Crystal, Symmetry, Case, Method, Result
ordered Mg0.25Hg0.75S, I-42m, "temperature: 900, bands: hse06, carriers: holes, doping: 19", "AMSET without the carriers' screening of phonons (r2SCAN's bands fitted to HSE06's, with spin-orbit coupling)", mobility of holes at 900 K by AMSET 3 cm²/(V s); mobility of holes at 900 K by AMSET along the second-best axis 3 cm²/(V s); share of polar phonons in the pure crystal's scattering of holes at 900 K 93 %; rate at which polar phonons scatter holes in the pure crystal at 900 K 507.7 per ps; mobility with 10¹⁹ holes per cm³ at 900 K by AMSET 3 cm²/(V s); conductivity with 10¹⁹ holes per cm³ at 900 K by AMSET 5 S/cm
Sn2BaS3, P2_1/m, -, "AMSET without the carriers' screening of phonons (r2SCAN's bands fitted to HSE06's, with spin-orbit coupling)", mobility of holes at 900 K by AMSET 4 cm²/(V s); peak power factor with holes at 900 K by AMSET 1.9 μW/(cm K²); Seebeck coefficient with 10¹⁹ holes per cm³ at 900 K by AMSET 388 μV/K; peak figure of merit with holes at 900 K for an assumed lattice 0.17; mobility of holes at 900 K by AMSET along the second-best axis 5 cm²/(V s); rate at which polar phonons scatter holes in the pure crystal at 900 K 457.5 per ps
mercurous tungstate (Hg2WO4), C2/c, "temperature: 900, bands: hse06, carriers: holes, doping: 19", "AMSET (r2SCAN's bands fitted to HSE06's, with spin-orbit coupling)", mobility of holes at 900 K by AMSET 2 cm²/(V s); mobility of holes at 900 K by AMSET along the second-best axis 1 cm²/(V s); share of polar phonons in the pure crystal's scattering of holes at 900 K 93 %; rate at which polar phonons scatter holes in the pure crystal at 900 K 739.9 per ps; mobility with 10¹⁹ holes per cm³ at 900 K by AMSET 3 cm²/(V s); conductivity with 10¹⁹ holes per cm³ at 900 K by AMSET 4 S/cm
In2CuLiSe4, I-4, -, "AMSET without the carriers' screening of phonons (r2SCAN's bands fitted to HSE06's, with spin-orbit coupling)", mobility of holes at 900 K by AMSET 8 cm²/(V s); peak power factor with holes at 900 K by AMSET 15.6 μW/(cm K²); Seebeck coefficient with 10¹⁹ holes per cm³ at 900 K by AMSET 510 μV/K; peak figure of merit with holes at 900 K for an assumed lattice 0.90; mobility of holes at 900 K by AMSET along the second-best axis 8 cm²/(V s); rate at which polar phonons scatter holes in the pure crystal at 900 K 205.9 per ps
ordered In0.5Ga0.5N, I-42d, -, "AMSET without the carriers' screening of phonons (r2SCAN's bands fitted to HSE06's, with spin-orbit coupling)", mobility of holes at 900 K by AMSET 8 cm²/(V s); peak power factor with holes at 900 K by AMSET 28.1 μW/(cm K²); Seebeck coefficient with 10¹⁹ holes per cm³ at 900 K by AMSET 551 μV/K; peak figure of merit with holes at 900 K for an assumed lattice 1.22; mobility of holes at 900 K by AMSET along the second-best axis 7 cm²/(V s); rate at which polar phonons scatter holes in the pure crystal at 900 K 210.7 per ps
chalcopyrite SnMgP2, -, -, "AMSET without the carriers' screening of phonons (r2SCAN's bands fitted to HSE06's, with spin-orbit coupling)", mobility of holes at 900 K by AMSET 17 cm²/(V s); peak power factor with holes at 900 K by AMSET 32.0 μW/(cm K²); Seebeck coefficient with 10¹⁹ holes per cm³ at 900 K by AMSET 508 μV/K; peak figure of merit with holes at 900 K for an assumed lattice 1.40; mobility of holes at 900 K by AMSET along the second-best axis 16 cm²/(V s); rate at which polar phonons scatter holes in the pure crystal at 900 K 122.6 per ps
HfCu2Tl2S4, C2/m, -, "AMSET without the carriers' screening of phonons (r2SCAN's bands fitted to HSE06's, with spin-orbit coupling)", mobility of holes at 900 K by AMSET 2 cm²/(V s); peak power factor with holes at 900 K by AMSET 7.0 μW/(cm K²); Seebeck coefficient with 10¹⁹ holes per cm³ at 900 K by AMSET 505 μV/K; peak figure of merit with holes at 900 K for an assumed lattice 0.42; mobility of holes at 900 K by AMSET along the second-best axis 2 cm²/(V s); rate at which polar phonons scatter holes in the pure crystal at 900 K 610.2 per ps
BeNaAs, P6_3/mmc, -, "AMSET without the carriers' screening of phonons (r2SCAN's bands fitted to HSE06's, with spin-orbit coupling)", mobility of holes at 900 K by AMSET 13 cm²/(V s); peak power factor with holes at 900 K by AMSET 25.6 μW/(cm K²); Seebeck coefficient with 10¹⁹ holes per cm³ at 900 K by AMSET 452 μV/K; peak figure of merit with holes at 900 K for an assumed lattice 0.84; mobility of holes at 900 K by AMSET along the second-best axis 19 cm²/(V s); rate at which polar phonons scatter holes in the pure crystal at 900 K 228.3 per ps